DFT results

The (101) surface of Nb2Co2In (P4/mbm) (7.0 Å film) was studied in MACE-MPA-0 (machine-learned potential), where its γ_surf equals 2.0 J/m².
SnGeSSe (Pmmn, no. 59) was studied in PBEsol, where its formation energy from the elements equals -0.4 eV/atom.